With DFT-HSE06, we obtain for PbGe4Se5 (P3m1) a calculated least direct gap of 1.04 eV.

Calculations on Zn3WO6 (R3) with DFT-HSE06 yield a calculated least direct gap of 4.24 eV, a calculated band gap with spin-orbit coupling of 4.18 eV, a density of 7.27 g/cm³ and an energy above competing phases of 64 meV/atom.